{"formula": "amorphous InGaZnO4 of low density (5.24 g/cm³)", "case": "O atom (bonded to 3 Zn at 1.93 to 1.96 Å), defect-free, quenched sample 5", "xc": "LAK on r2SCAN geometries", "remark": "such values missed their lab check; a learned potential made the glass", "¹⁷O C_Q [MHz]": -2.81}